Task: estimate the PBEsol on HSE06 geometries result for Na on Mg's site next to a vacancy of Mg in MgO (Fm-3m) (charge 0, spin 3/2, about Cs symmetry, nucleus: Mg with 6 O at 2.00 to 2.22 Å, 4.7 Å from the atom with the most spin) (remark: the isotropic part lacks core polarization).
Answer: isotropic ²⁵Mg hyperfine coupling a 0.89 MHz and axial ²⁵Mg hyperfine coupling b (A∥ = a + 2b) -0.17 MHz